Crystal  Case  Theory  Remark  Result
vacuum-separated ZrO$_{2}$ (001) slab containing 6 cation planes and constructed from the tetragonal structure (space group P42/nmc)  both surfaces with 1 × (2 Cl in place of one O) per 26 Å² cell each, indexed to a 3.6 Å × 3.6 Å × 5.2 Å cell  HSE06 on r2SCAN+rVV10 geometries  not checked against measurements; it may have no barrier to the lower form; only metastable  surface energy σ (mean of both faces, relative to the crystal and free HCl and H2O at 0 K) 1.17 J m⁻²; ΔE vs. bulk m-phase (P21/c) and free HCl and H$_{2}$O at 0 K 409.7 meV per cation; surface reaction energy for HCl on the bare film, per O swapped for 2 Cl with H$_{2}$O eliminated (negative if downhill) -0.168 eV; magnitude of the vacuum-level step across the film 0.00 eV; shift in bulk-based ionization potential from the bare-slab value (averaged over both surfaces) 1.32 eV
Pmn21-HfO$_{2}$ (polar orthorhombic) as a freestanding (010) slab 8 cation layers thick  indices in the a, b, c = 3.4, 5.1, 3.8 Å setting, adsorbate-free  PBEsol on r2SCAN+rVV10 geometries  not checked against measurements; it may have no barrier to the lower form; only metastable  surface energy σ (mean of both faces) 0.94 J m⁻²; total energy relative to the bulk m-phase (P21/c) 305.0 meV per cation; magnitude of the vacuum-level step across the film 0.00 eV
freestanding (001)-oriented monoclinic Hf$_{0.5}$Zr$_{0.5}$O$_{2}$ (P21/c) thin film with a thickness of 3 cation layers  plane-by-plane Hf/Zr ordering, uncovered surfaces  HSE06 on r2SCAN+rVV10 geometries  not checked against measurements; it may have no barrier to the lower form; only metastable  surface energy σ (mean of both faces) 1.74 J m⁻²; total energy relative to the bulk m-phase (P21/c) 960.9 meV per cation; magnitude of the vacuum-level step across the film 0.28 eV